Q: What does r²SCAN give for orthorhombic Sc3Mn2RhSi3 (scandium manganese rhodium silicide) (space group Amm2)?
A: The mean Bader basin volume V_Bader of Sc is 11.0 Å^3, the mean Bader basin volume V_Bader of Mn is 14.6 Å^3, the mean Bader basin volume V_Bader of Rh is 20.5 Å^3 and the mean Bader basin volume V_Bader of Si is 21.4 Å^3.

Task: estimate the r²SCAN result for pyrochlore Nd2Zr2O7.
Answer: mean Bader basin volume V_Bader of Nd 16.4 Å^3, mean Bader basin volume V_Bader of Zr 10.1 Å^3 and mean Bader basin volume V_Bader of O 14.3 Å^3

Q: What does r²SCAN give for monoclinic intermetallic Ni3Cu2Zn4 (space group C2/m)?
A: The mean Bader basin volume V_Bader of Ni is 12.1 Å^3, the mean Bader basin volume V_Bader of Cu is 11.8 Å^3 and the mean Bader basin volume V_Bader of Zn is 11.5 Å^3.

Q: What does r2SCAN+rVV10 give for Ca3MgBr2Cl6 (space group C2/m)?
A: The mean Bader basin volume V_Bader of Ca is 13.3 Å^3, the mean Bader basin volume V_Bader of Mg is 5.7 Å^3, the mean Bader basin volume V_Bader of Br is 39.5 Å^3 and the mean Bader basin volume V_Bader of Cl is 33.3 Å^3.

Task: estimate the r²SCAN result for tetragonal intermetallic VFeNi2 (space group P4/mmm).
Answer: mean Bader basin volume V_Bader of V 9.5 Å^3, mean Bader basin volume V_Bader of Fe 11.5 Å^3 and mean Bader basin volume V_Bader of Ni 12.2 Å^3

Task: estimate the r²SCAN result for tetragonal Zr5Ge2As (space group I4/mcm).
Answer: mean Bader basin volume V_Bader of Zr 17.2 Å^3, mean Bader basin volume V_Bader of Ge 22.4 Å^3 and mean Bader basin volume V_Bader of As 26.1 Å^3

Q: What does r²SCAN give for RuIrGa2 (space group P4/mmm)?
A: The mean Bader basin volume V_Bader of Ru is 16.0 Å^3, the mean Bader basin volume V_Bader of Ir is 18.1 Å^3 and the mean Bader basin volume V_Bader of Ga is 10.2 Å^3.

Q: What does r²SCAN give for orthorhombic intermetallic Ba2AgGa3 (space group Fmmm)?
A: The mean Bader basin volume V_Bader of Ba is 29.7 Å^3, the mean Bader basin volume V_Bader of Ag is 30.1 Å^3 and the mean Bader basin volume V_Bader of Ga is 28.7 Å^3.

Q: What does r²SCAN give for tetragonal intermetallic Fe2NbGa (space group P4/mmm)?
A: The mean Bader basin volume V_Bader of Fe is 13.0 Å^3, the mean Bader basin volume V_Bader of Nb is 14.1 Å^3 and the mean Bader basin volume V_Bader of Ga is 14.4 Å^3.

Task: estimate the r²SCAN result for monoclinic Ba2La(CO3)3F (space group P2_1/m).
Answer: mean Bader basin volume V_Bader of Ba 23.5 Å^3, mean Bader basin volume V_Bader of La 17.5 Å^3, mean Bader basin volume V_Bader of C 3.2 Å^3, mean Bader basin volume V_Bader of O 14.4 Å^3 and mean Bader basin volume V_Bader of F 14.8 Å^3

Task: estimate the r2SCAN+rVV10 result for monoclinic Ba5WN5 (barium tungsten nitride) (space group C2/m).
Answer: mean Bader basin volume V_Bader of Ba 32.5 Å^3, mean Bader basin volume V_Bader of W 12.1 Å^3 and mean Bader basin volume V_Bader of N 19.3 Å^3

Task: estimate the r2SCAN+rVV10 result for triclinic C15H15N5O4 (space group P-1).
Answer: mean Bader basin volume V_Bader of C 9.6 Å^3, mean Bader basin volume V_Bader of H 5.7 Å^3, mean Bader basin volume V_Bader of O 15.1 Å^3 and mean Bader basin volume V_Bader of N 11.6 Å^3